Simulation summary

According to HSE06, BiInS$_{2}$ (R$\bar{3}$m) has an E$_{f}$ of -0.33 eV per atom.

At the r²SCAN level, SrIrF$_{6}$ (R$\bar{3}$) shows an E$_{f}$ of -2.65 eV per atom.

According to r²SCAN, Rb$_{2}$Ba$_{2}$O$_{3}$ (R$\bar{3}$m) has an E$_{f}$ of -2.00 eV per atom.

At the r²SCAN level, Bi2MgO6 (P42/mnm) shows an E$_{f}$ of -1.39 eV per atom.